Computed values

[DFT-PBEsol] monoclinic MgCd₂ZnO₄ (No. 6), Mg_Zn⁰ defect, 32 atoms/cell: mean radial displacement of the defect's first coordination shell (positive outward) = -0.004 Å, largest displacement magnitude among host-lattice atoms = 0.022 Å
[DFT-r2SCAN] orthorhombic GeSi₂ (No. 44), Vac_Ge⁰ defect, 30 atoms/cell: mean radial displacement of the defect's first coordination shell (positive outward) = -0.261 Å, largest displacement magnitude among host-lattice atoms = 0.485 Å
[r2SCAN+D3(BJ)] trigonal ZrSnS₃Se (No. 156), S_Sn⁰ defect, 24 atoms/cell: mean radial displacement of the defect's first coordination shell (positive outward) = 0.000 Å, largest displacement magnitude among host-lattice atoms = 0.450 Å
[DFT-PBE] CuAl7 (Cmmm), neutral Cu-on-Al antisite (next to 12 Al), 32-atom cell: mean radial displacement of the defect's first coordination shell (positive outward) = -0.041 Å, largest displacement magnitude among host-lattice atoms = 0.056 Å